Computed values

We ran DFT (r2SCAN) on Sr4HfO6 (No. 167) and found that its unit-cell edge length a is 9.926 Å and its unit cell dimension c is 12.12 Å.

When BeCdSe2 (No. 31) is calculated with HISS, the theoretical minimum direct band gap is 2.834 eV.

When Si substituting for Ge (8-fold site) in Pd25Ge9 (P-3) (1 in 9) is calculated with r2SCAN+rVV10, the substitution energy is -0.58 eV.

We ran LAK on Mg3FeO4 (No. 221) (remark: doubtful: it includes the strain energy of another functional's geometry) and found that its mixing enthalpy with respect to Fm-3m FeO and Fm-3m MgO is 52.90 meV per atom.

We ran rVV10 on a nanosheet of MnSeTe (No. 156) (1 monolayer) and found that its density of states N(E) averaged over approximately EF ± 0.2 eV is 0.601 states/eV per atom, its spin polarisation of the electronic states near the Fermi level is -9.48 %, its maximum local spin moment is 2.908 μ_B, its E_MCA/A of the film (> 0 for easy axis) is 1.558 mJ/m² and its μ_orb of the most magnetic element is 0.053 μ_B.

When the (010) surface of Cu2SnS3 (Fdd2) (5.7 Å film) is calculated with r2SCAN+SOC, the electron affinity χ is 4.89 eV.

When Li3Ba2TaN4 (No. 15) is calculated with DFT (r2SCAN), the cell volume per atom is 15.4 Å³ per atom.

We ran r2SCAN+SOC on the (11-20) surface of BaRh2Zn (R-3m) (8.8 Å film) and found that its surface formation energy is 1.14 J m⁻².

We ran DFT (r2SCAN) on a (110) slab of Ti2MoMn3 (approx. thickness 8 Å, Fe instead of the outermost Mn) (remark: doubtful) and found that its vacuum work function is 4.50 eV.

We ran DFT (PBEsol) on F substituting for O in BaRuO3 (P63mc) (8.33% F) and found that its density of states N(E) averaged over approximately EF ± 0.4 eV is 0.552 states/eV per atom.

We ran DFT (PBEsol) on a (110)-oriented Mg2HfZn3 surface (No. 123) (8.9 Å thick film) and found that its surface formation energy is 1.16 J m⁻².

When S_{Cl} (4-fold site) in KCl3 (potassium trichloride) (No. 2) (substituted fraction x = 1/24) is calculated with r2SCAN-L, the net spin magnetic moment per cell is 1.003 μ_B and the maximum local spin moment is 0.464 μ_B.